CoCuAl2 (space group Fm-3m)
functional: PBEsol+SOC
average DOS within approximately ±0.2 eV of the Fermi level: 0.520 states/eV per atom

PdCuSi2 (space group P4/mmm)
functional: r2SCAN meta-GGA
average DOS within approximately ±0.2 eV of the Fermi level: 0.374 states/eV per atom
directionally averaged bare plasma frequency: 8.188 eV
free-carrier plasma energy in the ab plane: 8.216 eV
intraband plasma energy for polarisation parallel to the c axis: 8.133 eV
orientationally averaged ρλ figure of merit: 7.032 10⁻¹⁶ Ω m²
ρ0λ within the basal plane: 6.929 10⁻¹⁶ Ω m²

RuO2 (space group P42/mnm), +1.5% uniaxial strain along [100], other dimensions held
functional: optB86b-vdW
average DOS within approximately ±0.2 eV of the Fermi level: 0.612 states/eV per atom

TiTa2Ru (space group Immm)
functional: r2SCAN+rVV10
average DOS within approximately ±0.2 eV of the Fermi level: 0.519 states/eV per atom
average electron speed at the Fermi level: 5.507 10⁵ m/s